{"compound": "black orthorhombic CsPbI3", "system": "-2.4% uniaxial strain along [100], other dimensions held", "method": "CHGNet 0.3.0+D3(BJ) (machine-learned potential)", "wavenumber of the lowest-lying optical phonon at the Brillouin zone centre (negative if imaginary) [1/cm]": 14.05}
{"compound": "Ac2O3", "space_group": "P-3m1", "system": "at 8 GPa", "method": "DFT-HSE06", "wavenumber of the lowest-lying optical phonon at the Brillouin zone centre (negative if imaginary) [1/cm]": 88.51}